Simulation summary

Zn2GaTe4 (space group I-42m); r²SCAN+rVV10; average Bader charge of Zn 0.53 e; average Bader charge of Ga 0.66 e; average Bader charge of Te -0.43 e
Fr2Rb3AtO6 (space group C2/m); DFT (r2SCAN); rubidium 4p occupation number per atom 6.0; centre of gravity of the occupied Rb 4p states with respect to the top of the valence band -9.84 eV; astatine 6p occupation number per atom 1.6; centre of gravity of the occupied At 6p states with respect to the top of the valence band -4.58 eV; oxygen 2p occupation number per atom 5.1; centre of gravity of the occupied O 2p states with respect to the top of the valence band -1.22 eV
C16H4F10N4 (space group P-1); hybrid DFT (HSE06); calculated electronic band gap 3.30 eV
HfTaMoIr (space group F-43m); DFT (r2SCAN); hafnium 5d occupation number per atom 3.0; barycentre of the filled part of the Hf 5d band referenced to the Fermi energy -3.14 eV; tantalum 5d occupation number per atom 3.8; barycentre of the filled part of the Ta 5d band referenced to the Fermi energy -3.08 eV; molybdenum 4d occupation number per atom 5.5; barycentre of the filled part of the Mo 4d band referenced to the Fermi energy -2.23 eV
Nb12NiAl3 (space group Pmmm); DFT (r2SCAN); saturation magnetic polarisation J_s 0.019 T; DOS spin polarization at E_F 4 %
BaS3O9 (space group P21); DFT (r2SCAN); energy above the hull (EAH) 3 meV atom⁻¹; cohesive energy 4.54 eV per atom; volumetric mass density 3.05 g/cm³
Sr3Ag2Zn4 (space group C2/m); DFT (r2SCAN) (remark: metallic, and in good metals electrons carry most of the heat); B/G 2.96; v_l 3.29 km s⁻¹; transverse sound velocity 1.59 km s⁻¹; average speed of sound 1.79 km s⁻¹; T_D 180 K; κ_min 0.41 W/m-K
Sr2Rh4ZnSn3 (space group P-4m2); DFT (r2SCAN); R at λ = 450 nm 54 %; R at λ = 550 nm 55 %; R at λ = 633 nm 59 %; R at λ = 650 nm 59 %
AlCrCl6 (space group C2); r²SCAN+U+rVV10; average Bader charge of Al 2.47 e; average Bader charge of Cr 1.66 e; average Bader charge of Cl -0.69 e
Ba2CeHgSe5 (space group Cmc21); r²SCAN+rVV10; centre of gravity of the occupied Hg 5d states with respect to the top of the valence band -6.44 eV; selenium 4p occupation number per atom 4.9; centre of gravity of the occupied Se 4p states with respect to the top of the valence band -1.72 eV
CuBrCl4 (space group C2/c); r²SCAN+rVV10; hole eff. mass (9° from a) 1.7 m0; hole effective mass at 9° from the c* axis 16 m0; effective hole mass parallel to b 17 m0
Ba2Ag3ZnIn4 (space group P-4m2); DFT (r2SCAN); ⟨V_Bader⟩(Ba) 28.5 Å3; ⟨V_Bader⟩(Ag) 26.5 Å3; ⟨V_Bader⟩(Zn) 21.7 Å3; ⟨V_Bader⟩(In) 27.1 Å3
SrLa2Co3O9 (space group P1); r²SCAN+U; volume 11.4 Å^3/atom
Y2CuInTe4 (space group Cmcm); r²SCAN+rVV10; volume 30.1 Å^3/atom
Rb2TcBr5Cl (space group I4mm); r²SCAN+rVV10; Tc quadrupolar coupling constant C_Q (absolute value) 4.91 MHz; highest pure quadrupole resonance frequency of technetium 0.819 MHz; chlorine electric field gradient (V_zz) 14.1 ×10²¹ V/m²; asymmetry parameter of the electric field gradient at Cl 0.00; Cl quadrupolar coupling constant C_Q (absolute value) 27.8 MHz; highest pure quadrupole resonance frequency of chlorine 13.9 MHz
SrMgAu5 (space group I-4m2); DFT (r2SCAN); σ_abs/V for a small spherical nanoparticle in water at λ = 400–700 nm 26 μm²/μm³; σ_abs/V for a small spherical nanoparticle in water at λ = 700–1350 nm 4.4 μm²/μm³
SrAu4Zn2 (space group I4/mmm); DFT (r2SCAN); K_0 97 GPa
Ta5MnRu6 (space group Immm); DFT (r2SCAN); Fermi-level density of states 0.73 per eV per atom
Ca8Pd2Ga (space group Cm); DFT (r2SCAN); ⟨V_Bader⟩(Ca) 19.6 Å3; ⟨V_Bader⟩(Pd) 59.2 Å3; ⟨V_Bader⟩(Ga) 64.6 Å3
Ho4Ni13C4 (space group Cmmm); DFT (r2SCAN); interband contribution to ε_2 at 3 eV 12; interband contribution to ε_2 at 5 eV 7.3
Rb3Na(BO3)2 (space group P-3m1); DFT (r2SCAN); ΔE to next VB (same spin) 0.07 eV
Ca3Pd2Ge7 (space group Cmmm); DFT (r2SCAN); average Bader charge of Ca 1.39 e; average Bader charge of Pd -0.85 e; average Bader charge of Ge -0.35 e
NaMnVS3 (space group P-1); DFT (r2SCAN); energy above the hull (EAH) 86 meV atom⁻¹; cohesive energy 4.15 eV per atom; volumetric mass density 3.28 g/cm³
Na5YMo4O16 (space group I41/a); DFT (r2SCAN); first-neighbor distance r(Mo–O) 1.74 Å; first-neighbor distance r(Na–O) 2.30 Å; first-neighbor distance r(Y–O) 2.36 Å